Calculated properties

Compound	Space group	Case	Theory	Remark	Valence band maximum below the vacuum level [eV]
InGaNAs	#160	(11-20) surface, film 3.6 angstroms in thickness	PBEsol	-	5.14
CdZnO2	P3m1	(11-20) surface, 3.4 Å film	PBE	-	5.85
hexagonal-diamond Ge	-	(11-20) surface, 4.0-Å-thick slab passivated with hydrogen	PBE	-	5.34
SmSI-type HfNCl	-	two-dimensional (2D) nanosheet, layer count 1	PBE+D3(BJ)	-	6.67
scheelite ZrGeO4	-	(001) surface, film 5.3 angstroms in thickness	HSE06@PBE	-	8.66
KBiS2	R-3m	(11-20) surface, 8.3 Å film	WC	-	4.42
PbZnO2	#11	(010) surface, film 12.9 angstroms in thickness	r2SCAN	doubtful: the cells may differ in a second way, such as a distortion that only some of them made, so their differences needn't come from the stated change	5.11
ordered W0.5Mo0.5Se2	#59	two-dimensional (2D) nanosheet, 2L	rev-vdW-DF2	-	5.22
ordered In0.5Al0.5N	#122	(110) surface, film 10.0 angstroms in thickness	HSE06@PBE	-	6.15
PbSnSeTe	#160	(11-20) surface, film 6.6 angstroms in thickness	PBEsol	-	4.43
gamma-CuBr	-	(110) surface, film 7.9 angstroms in thickness	RPBE	-	5.32
zinc-blende AlP	F-43m	(110) surface, 11.7 Å film	r2SCAN	-	6.01
ordered AlP0.5As0.5	#160	(11-20) surface, film 9.9 angstroms in thickness	LDA	-	5.49
ThAgPO	#129	(100) surface, film 4.0 angstroms in thickness	r2SCAN	-	4.06
GeAs	-	two-dimensional (2D) nanosheet	PBE	-	5.23
NaZnF3	#62	(001) surface, film 8.1 angstroms in thickness	HSE06@PBE	-	9.25